DFT results

- free pair of neutral zinc and rhenium atoms, lowest-energy electronic solution found, vs. two non-interacting atoms: scalar-relativistic PBE0 (remark: not checked against measurements; lacks spin-orbit coupling, which matters here) V(r = 1 Å) 163.4 eV, V(r = 1.1 Å) 103.1 eV, V(r = 1.2 Å) 66.05 eV, V(r = 1.3 Å) 43.09 eV, V(r = 1.4 Å) 28.38 eV, V(r = 1.5 Å) 18.67 eV
- gaseous H2O, 10 Pa diluted in 100 Pa N2: unimolecular rate theory on CCSD(T)//PBE0-D3(BJ) (remark: the same calculation in ωB97M-V missed its lab check on main-group rates) common logarithm of the upper bound to the total one-step unimolecular thermal decomposition rate in s⁻¹ at 100 °C -60.2, common logarithm of the upper bound to the total one-step unimolecular thermal decomposition rate in s⁻¹ at 200 °C -45.7, common logarithm of the upper bound to the total one-step unimolecular thermal decomposition rate in s⁻¹ at 300 °C -36.3, common logarithm of the upper bound to the total one-step unimolecular thermal decomposition rate in s⁻¹ at 400 °C -29.6
- amorphous TiO2 film surface with an areal OH density of 4.1/nm², reaction [C5H5N]H* + Hf(NMe2)4 → [C5H5N]Hf(NMe2)3* + HNMe2 (Hf(NMe2)4 = tetrakis(dimethylamido)hafnium) at a full inhibitor layer of pyridine (bound by pyridine + H* → C5H6N*; 1.4 per nm²), less one molecule per cell,, in-plane cell area 1.46 nm²: optB88-vdW//r²SCAN+rVV10 (remark: not checked against measurements; a higher saddle may lie on the way; from a constrained structure, not a true saddle; one patch of a glass that a learned potential made) apparent activation energy relative to the separated reactants -1.14 eV, activation energy from the adsorbed state 1.12 eV
- diamond cubic Si (space group Fd-3m), Al on Si's site next to interstitial Li, charge 0, atom: Si with 3 Si at 2.34 Å and 1 Al at 2.37 Å, 2.4 Å from the defect: PBEsol ΔSCF on r²SCAN geometries (remark: such values missed their lab check; one k-point can split like atoms by about 0.3 eV; the frozen core may make Si's shifts 10 to 20% too large) Si 2p BE shift vs. pristine crystal -0.47 eV
- gas-phase reaction ReCp(CO)2(PEt3) → ReCp(CO)(PEt3) + CO: ωB97M(2)//PBE0-D3(BJ) (remark: not checked against measurements) ΔH_diss(298 K) of the bond 286.5 kJ/mol
- NiAl (space group Pm-3m), free-standing 1.73 nm thick (111) film, 21 atomic layers, both faces Al-terminated, 300 K, current along [1-21]: RPBE on rescaled r²SCAN geometries (remark: not checked against measurements) width-normalized ballistic conductance 16.5 G₀/nm, Sharvin conductance per unit area 0.724 ×10¹⁵ S/m², ballistic conductance per area normalized to the bulk value 0.714, conductivity relative to bulk at the same constant relaxation time 0.592
- the gas-phase reaction Rh(iPr-amd)(chd) → Rh(chd) + iPr-amd, chd: 1,3-cyclohexadiene, iPr-amd: N,N'-diisopropylacetamidinato: a collision-limit estimate on ωB97M(2)//PBE0-D3(BJ) (remark: not checked against measurements; far from the other functionals; a structure keeps a stray imaginary mode) upper-limit estimate of log10(k∞ / s⁻¹) at T = 200 °C -28.3, upper-limit estimate of log10(k∞ / s⁻¹) at T = 300 °C -19.6, upper-limit estimate of log10(k∞ / s⁻¹) at T = 400 °C -13.5
- gas-phase reaction CoCp(CO) + Si(OH)2(OSiH3)2 → CoH(OSi(OH)(OSiH3)2)Cp(CO), second reactant: a molecular model of a geminal silanol; surface modeled: silica: transition-state theory with Eckart tunneling on ωB97M-V//ωB97X-D3(BJ) (remark: not checked against measurements; needs a change of spin, so may be far slower) log10(k∞/cm³ molecule⁻¹ s⁻¹) at 100 °C on the singlet surface -29.0, log10(k∞/cm³ molecule⁻¹ s⁻¹) at 200 °C on the singlet surface -26.6, log10(k∞/cm³ molecule⁻¹ s⁻¹) at 300 °C on the singlet surface -25.0, log10(k∞/cm³ molecule⁻¹ s⁻¹) at 400 °C on the singlet surface -23.9